First-principles data

Crystal & Symmetry & Case & Method & Result \\
\hline
Y$_3$CTe & Pm$\bar{3}$m & - & r²SCAN+rVV10 & modulus of rigidity 47 GPa; tensile modulus 118 GPa \\
AlWO3(OH)3 & P63 & (21-30) surface & r²SCAN+rVV10 & E$_{surf}$ 0.86 J/m2 \\
BaThO3 & Pnma & (001) surface & r²SCAN+rVV10 & E$_{surf}$ 1.15 J/m2 \\
PtBa$_2$H$_4$ & Pnma & - & r²SCAN+rVV10 & density 6.71 g/cm3; energy relative to the most stable decomposition products 11 meV/atom; cohesive energy 3.54 eV/atom \\
WGeSi & I4mm & - & r2SCAN & mean atomic volume 14.2 Å^3/atom \\
Co$_2$AgO$_4$ & P2/m & (101) surface plane & RPBE & DFT-RPBE adsorption energy E$_{ads}$ of O 2.51 eV; DFT-RPBE adsorption energy E$_{ads}$ of Cl 0.35 eV; oxygen adsorption energy minus chlorine adsorption energy calculated with the RPBE functional 2.16 eV \\
ZnHg$_{15}$Ag$_8$GdB$_7$Se$_{32}$ & P$\bar{4}$ & - & r2SCAN & density 7.08 g/cm3; energy relative to the most stable decomposition products 63 meV/atom; cohesive energy 2.75 eV/atom \\
MnCaGeO$_5$ & C2/c & - & r²SCAN+U & mean atomic volume 11.4 Å^3/atom \\